{"compound": "aluminum arsenide", "system": "Si–Si complex (Si(Al)–Si(Al)), charge 0, Cs symmetry, local vibrational mode: the 5th highest of 6 found about its light atoms, mostly of atoms other than the defect's Si and Si, in a phonon gap", "method": "r²SCAN", "remark": "the defect has a further local mode, which wasn't calculated", "E_kin(atom)/E_kin(mode) for the defect Si farther from its nearest As": 0.02}
{"compound": "wurtzite GaN", "space_group": "P63mc", "system": "Be on Ga's site, charge -1, C3v symmetry, local vibrational mode: the highest of 2, 2-fold degenerate, in a phonon gap", "method": "r²SCAN", "proportion of the vibrational mode's kinetic energy localised on the beryllium of the defect": 0.29, "KE(N)/KE(mode) for N at 1.82 Å from defect Be (higher ratio of 2 such atoms)": 0.17, "KE(N)/KE(mode) for N at 1.82 Å from defect Be (lower ratio of 2 such atoms)": 0.16, "KE(N)/KE(mode) for N at 1.83 Å from defect Be (higher ratio of 2 such atoms)": 0.16, "KE(N)/KE(mode) for N at 1.83 Å from defect Be (lower ratio of 2 such atoms)": 0.03}
{"compound": "magnesium oxide", "system": "B–B complex (B(Mg)–B(Mg)), charge +2, Ci symmetry, local vibrational mode: the 7th highest of 8, shared by the defect's B and B", "method": "r²SCAN", "mode kinetic energy fraction on one of the two defect B atoms": 0.31, "fraction of the mode's kinetic energy on the other of the two defect B atoms": 0.28, "KE(O)/KE(mode) for O at 1.38 Å from defect B (higher ratio of 2 such atoms)": 0.04, "KE(O)/KE(mode) for O at 1.41 Å from defect B (higher ratio of 2 such atoms)": 0.04, "KE(O)/KE(mode) for O at 1.38 Å from defect B (lower ratio of 2 such atoms)": 0.04, "KE(O)/KE(mode) for O at 1.41 Å from defect B (lower ratio of 2 such atoms)": 0.04}
{"compound": "indium phosphide", "system": "O–H complex (O(P)–H(i)), charge +2, Cs symmetry, local vibrational mode: the 3rd highest of 5, a bend or wag of H across its bond to O", "method": "r²SCAN", "remark": "the structure may be metastable in r2SCAN", "proportion of the vibrational mode's kinetic energy localised on the hydrogen of the defect": 0.94, "proportion of the vibrational mode's kinetic energy localised on the oxygen of the defect": 0.05, "angle between ⟨100⟩ and the displacement of the defect H atom [degrees]": 15}